First-principles data

Compound  System  Theory  Remark  Result
Cu (111), bare  inhibitor layer of 2,2,6,6-tetramethyl-3,5-heptanedione (enol) (bound by Hthd → C11H19O2* + ½ H2), in-plane cell area 1.48 nm²  rev-vdW-DF2//r²SCAN+rVV10  r2SCAN+rVV10 missed its lab check on layers' densities and losses  differential reaction energy per molecule between coverages of 0 and 0.7 nm⁻² -0.41 eV; differential reaction energy per molecule between coverages of 0.7 and 1.3 nm⁻² -0.35 eV; differential reaction energy per molecule between coverages of 1.3 and 2 nm⁻² 0.82 eV
bare (-111) surface of the monoclinic polymorph of HfO$_2$  ordered monolayer of the amine C12H27N (R-NH2 → RNH2*, R = dodecyl)  BEEF-vdW on rev-vdW-DF2 geometries  not checked against measurements; a small difference, which magnifies errors  grafting energy per additional molecule between grafting densities of 2.29 and 4.58 nm⁻² (negative = favourable) -0.6 eV
a-SiO$_2$ (4.1 OH/nm²)  inhibitor layer of ethanol (bound by EtOH + OH* → C2H5O* + H2O), in-plane cell area 1.45 nm²  optB88-vdW//r²SCAN+rVV10  r2SCAN+rVV10 missed its lab check on layers' densities and losses; one patch of a glass that a learned potential made; the slab has a lower form; this layer may not form  differential reaction energy per molecule between coverages of 0 and 0.7 nm⁻² -0.29 eV; differential reaction energy per molecule between coverages of 0.7 and 1.4 nm⁻² -0.26 eV; differential reaction energy per molecule between coverages of 1.4 and 2.1 nm⁻² -0.23 eV; differential reaction energy per molecule between coverages of 2.1 and 2.8 nm⁻² -0.13 eV; differential reaction energy per molecule between coverages of 2.8 and 3.4 nm⁻² -0.08 eV; differential reaction energy per molecule between coverages of 3.4 and 4.1 nm⁻² 0.26 eV
bare W(110)  inhibitor layer of 1-octanethiol (bound by OctSH → C8H17S* + ½ H2), 1.48 nm² cell  r²SCAN+rVV10  this method missed its lab check on layers' densities and losses  differential reaction energy per molecule between coverages of 4 and 4.7 nm⁻² -2.07 eV; differential reaction energy per molecule between coverages of 4.7 and 5.4 nm⁻² -2.47 eV; differential reaction energy per molecule between coverages of 5.4 and 6.1 nm⁻² -3.23 eV; differential reaction energy per molecule between coverages of 6.1 and 6.7 nm⁻² 1.33 eV
amorphous Al2O3 with 7.2 OH per nm²  inhibitor layer of acetic acid (bound by AcOH + OH* → C2H3O2* + H2O), 1.11 nm² cell  optB88-vdW//r²SCAN+rVV10  r2SCAN+rVV10 missed its lab check on layers' densities and losses; one patch of a glass that a learned potential made; the full layer is unfavourable at 200 °C and 100 Pa; the slab has a lower form  differential reaction energy per molecule between coverages of 4.5 and 5.4 nm⁻² -0.04 eV; differential reaction energy per molecule between coverages of 5.4 and 6.3 nm⁻² 0.32 eV
bare (110)-oriented molybdenum surface  ordered monolayer of the amine C12H27N (R-NH2 → RNH2*, R = dodecyl)  optB88-vdW on rev-vdW-DF2 geometries  not checked against measurements; a small difference, which magnifies errors  grafting energy per additional molecule between grafting densities of 3.58 and 4.09 nm⁻² (negative = favourable) -1.9 eV; grafting energy per additional molecule between grafting densities of 4.09 and 4.77 nm⁻² (negative = favourable) -2.1 eV
bare TiN(100)  ordered monolayer of the alkyne C6H10 (R-C≡CH → RCC* + ½ H2, R = butyl)  BEEF-vdW on rev-vdW-DF2 geometries  not checked against measurements; a small difference, which magnifies errors  grafting energy per additional molecule between grafting densities of 3.20 and 3.74 nm⁻² (negative = favourable) 0.6 eV; grafting energy per additional molecule between grafting densities of 3.74 and 4.48 nm⁻² (negative = favourable) -0.9 eV
bare Ru(0001)  inhibitor layer of ethanol (bound by EtOH → C2H5O* + ½ H2), 1.57 nm² cell  optB88-vdW//r²SCAN+rVV10  r2SCAN+rVV10 missed its lab check on layers' densities and losses  differential reaction energy per molecule between coverages of 0 and 0.6 nm⁻² -1.08 eV; differential reaction energy per molecule between coverages of 0.6 and 1.3 nm⁻² -0.98 eV; differential reaction energy per molecule between coverages of 1.3 and 1.9 nm⁻² -0.96 eV; differential reaction energy per molecule between coverages of 1.9 and 2.5 nm⁻² -0.95 eV; differential reaction energy per molecule between coverages of 2.5 and 3.8 nm⁻² -0.88 eV; differential reaction energy per molecule between coverages of 3.8 and 4.4 nm⁻² -0.91 eV
Pt (111), bare  inhibitor layer of trimethoxy(propyl)silane (bound by Si(nPr)(OMe)3 → SiC6H15O3* + ½ H2), in-plane cell area 1.67 nm²  RPBE//r²SCAN+rVV10  r2SCAN+rVV10 missed its lab check on layers' densities and losses  differential reaction energy per molecule between coverages of 0 and 0.6 nm⁻² 1.37 eV; differential reaction energy per molecule between coverages of 0.6 and 1.2 nm⁻² 1.44 eV; differential reaction energy per molecule between coverages of 1.2 and 1.8 nm⁻² 1.94 eV; differential reaction energy per molecule between coverages of 1.8 and 2.4 nm⁻² 3.38 eV
bare monoclinic WO3(001)  ordered monolayer of the thiol C6H5F9S (R-SH → RS* + H*, R = 1H,1H,2H,2H-perfluorohexyl, H* on a surface anion)  optB88-vdW on rev-vdW-DF2 geometries  not checked against measurements; a small difference, which magnifies errors; at one density or more, protons moved, so the layer isn't quite the equation's product  grafting energy per additional molecule between grafting densities of 1.84 and 3.69 nm⁻² (negative = favourable) -1.8 eV
a-TiO$_2$ (4.1 OH/nm²)  inhibitor layer of ethanol (bound by EtOH + OH* → C2H5O* + H2O), in-plane cell area 1.46 nm²  optB88-vdW//r²SCAN+rVV10  r2SCAN+rVV10 missed its lab check on layers' densities and losses; one patch of a glass that a learned potential made; sensitive to the site  differential reaction energy per molecule between coverages of 0 and 0.7 nm⁻² -0.50 eV; differential reaction energy per molecule between coverages of 0.7 and 1.4 nm⁻² -0.42 eV; differential reaction energy per molecule between coverages of 1.4 and 2 nm⁻² -0.28 eV; differential reaction energy per molecule between coverages of 2 and 2.7 nm⁻² -0.10 eV; differential reaction energy per molecule between coverages of 2.7 and 3.4 nm⁻² -0.10 eV; differential reaction energy per molecule between coverages of 3.4 and 4.1 nm⁻² -0.01 eV